Computed values

Formula & Space group & Case & Functional & γ$_{surf}$ [J m⁻²] \\
\hline
AlCu$_{3}$Te$_{4}$ & No. 121 & (112) surface plane & r2SCAN+rVV10 & 0.5 \\
Ca$_{2}$MnO$_{6}$Ru & No. 14 & (111) surface plane & r²SCAN & 1.4 \\